Compound	System	Theory	Remark	¹⁷O C_Q [MHz]
InGaZnO4 in the amorphous state	O atom (bonded to 3 In at 2.09 to 2.18 Å), undefected host, quenched structure no. 8	HSE06 on r2SCAN geometries	such values missed their lab check; a learned potential made the glass	5.35